DFT results

LDA run on Ni2AlCo3 (space group P3m1) finished: density of states within about 0.2 eV of the Fermi energy = 1.044 states/eV per atom, spin polarization P close to the Fermi level = -45.54 %, maximum local spin moment = 1.710 μB